DFT results

1. H-terminated Si(100)-(2×1), one H per dimer atom, etch step (*Ge)2(*GeH)SiF + HF(g) → (*Ge)(*GeH)SiF2 + *GeH (HF breaking the Si-Ge back bond; Ge in place of three of the site's Si neighbours), surface unit cell of 1.18 nm²: transition-state theory on rev-vdW-DF2//r2SCAN+rVV10 (remark: r2SCAN+rVV10 missed its lab check on barriers) log10 of the rate of crossing the barrier in s⁻¹ (from the gas at 1 Torr, per free site, 25 °C) -14.5, log10 of the rate of crossing the barrier in s⁻¹ (from the gas at 1 Torr, per free site, 250 °C) -7.0, log10 of the rate of crossing the barrier in s⁻¹ (from the gas at 1 Torr, per free site, 600 °C) -2.9, log10 of the rate constant of crossing the barrier in s⁻¹ (from the adsorbed state, 25 °C) -9.8, log10 of the rate constant of crossing the barrier in s⁻¹ (from the adsorbed state, 250 °C) -0.4, log10 of the rate constant of crossing the barrier in s⁻¹ (from the adsorbed state, 600 °C) 4.6
2. amorphous InGaZnO4 with a low mass density of 5.24 g cm⁻³, H atom (neighbours Ga at 1.64 Å (which has 4 O), Zn at 1.78 Å (3 O); nearest O at 2.79 and 2.82 Å) at an O vacancy holding two H (charge +1; as one H on metal and a hydroxyl; the missing O was bonded to 1 In, 1 Ga and 1 Zn; nearest metals Ga at 1.7 Å, Zn at 2.0 Å, Zn at 2.9 Å, In at 3.0 Å and In at 3.6 Å): r²SCAN (remark: a learned potential made the glass) net s spin on the atom (in its PAW sphere) 0.002 electrons
3. the reaction CHCHCHCHCCH* → CHCHCH* + CHCCH* on Si-terminated PtSi(011) (axes b < a < c): harmonic transition-state theory on rev-vdW-DF2 (remark: this method missed its lab check on barriers) log10 of the forward rate constant in s⁻¹ (200 °C) -1.7, log10 of the forward rate constant in s⁻¹ (300 °C) 0.9, log10 of the forward rate constant in s⁻¹ (400 °C) 2.8, log10 of the backward rate constant in s⁻¹ (300 °C, per site at unit coverages) 1.1
4. Ru(10-11) with adsorbed CH2CHCHCH2: rev-vdW-DF2 (remark: this method missed its lab check on binding energies) harmonic free energy of adsorption at 10 Pa (200 °C) -1.45 eV, harmonic free energy of adsorption at 10 Pa (300 °C) -1.16 eV, harmonic free energy of adsorption at 10 Pa (400 °C) -0.87 eV
5. reaction MoOCl4(g) + 2 SiH4(g) → Mo(s) + 2 SiCl2(g) + 4 H2(g) + 1/2 O2(g): CCSD(T) with measured sublimation enthalpies reaction enthalpy at 298 K 1.60 eV
6. gas-phase dissociative ionization e⁻ + Sb(NMe2)2 → Sb(NMe2) + NMe2⁺ + 2 e⁻: B2GP-PLYP-D3(BJ)//ωB97X-D3(BJ) (remark: not checked against measurements; a ground state's spin is unsure; the ion is taken intact, though it has a lower isomer) thermochemical threshold energy at 0 K 10.89 eV
7. glassy In2O3, O atom (neighbours In at 2.16 Å (which has 5 O), In at 2.16 Å (5 O), In at 2.23 Å (5 O), In at 2.28 Å (5 O); 2.29 Å from the defect) at an O vacancy (charge +2; the missing O was bonded to 4 In; nearest metals In at 2.2 Å, In at 2.4 Å, In at 2.4 Å, In at 2.7 Å and In at 4.0 Å): r2SCAN ΔSCF (remark: not checked against measurements; a learned potential made the glass; without the cell's charged background, about 0.2 eV higher per unit of positive charge) core-level O 1s binding-energy shift (relative to its element's mean in the defect-free film) 0.60 eV
8. O vacancy in the vicinity of the a-InGa3Zn2O8/a-Al2O3 interface, 0.8 Å into the amorphous InGa3Zn2O8 from interface 2, total charge +1, reaction: H in the O vacancy → the vacancy + H on a nearby anion: r2SCAN + harmonic transition-state theory (remark: one path at one site in one model; only H's modes are counted; no tunnelling; not checked against measurements) kinetic isotope effect on the forward rate, hydrogen over deuterium (at 125 °C) 1.7, kinetic isotope effect on the forward rate, hydrogen over deuterium (at 400 °C) 1.5, kinetic isotope effect on the reverse rate, hydrogen over deuterium (at 125 °C) 4.6, kinetic isotope effect on the reverse rate, hydrogen over deuterium (at 400 °C) 2.6
9. cluster of 3 Co atoms on the bare TiN(100) surface, unreacted on the surface: RPBE (remark: the same calculation in r2SCAN+rVV10 missed its lab check) energy of the heaped or upright form less the flat-lying form -0.02 eV
10. *HCOOH → *HCOO + *H over Co(0001): harmonic transition-state theory on rev-vdW-DF2 (remark: this method missed its lab check on barriers) log10 of the forward rate constant in s⁻¹ (200 °C) 11.1, log10 of the forward rate constant in s⁻¹ (300 °C) 11.5, log10 of the forward rate constant in s⁻¹ (400 °C) 11.8, log10 of the backward rate constant in s⁻¹ (300 °C, per site at unit coverages) 4.0, log10 of the reaction probability per collision from the gas (300 °C) -0.1
11. gaseous Ru(CO)2⁺, doublet, cation of: dicarbonylruthenium: ωB97X-D3(BJ) Ru-C distance (center to ligand) 1.870 Å, C-Ru-C angle 87 degrees
12. clean W(110), reaction Hf(OiPr)4 → C12H27HfO4* + H* (by C-H scission; Hf(OiPr)4 = tetraisopropoxohafnium) at a full inhibitor layer of butanethiol (bound by BuSH → C4H9* + S* + ½ H2; 2.7 per nm²), less one molecule per cell,, 1.48 nm² surface unit cell: optB88-vdW//r2SCAN+rVV10 (remark: not checked against measurements; a higher saddle may lie on the way; an unconfirmed saddle; the inhibitors move aside, over an unknown barrier) transition-state energy (relative to the separated reactants) -0.94 eV, activation barrier (from the adsorbed state) 1.26 eV, shift of the transition-state energy by the inhibitor (inhibited less uninhibited surface, each at its best site) 1.92 eV